Calculated properties

Ag2HgGeSe3S (Cm), (11-1) surface by r2SCAN+rVV10 (remark: perhaps lowered by a distortion) => surface energy 0.41 J/m²